DFT results

DFT-PBEsol predicts that Mn replacing Sc at the Σ3 (112) symmetric tilt boundary about [1-10] in Cu3Au-type Al3Sc (one solute atom per 1.64 nm²) (remark: not checked against measurements) has an energy of the solute at its most stable segregation site minus that on a substitutional site in bulk Al3Sc of -0.98 eV.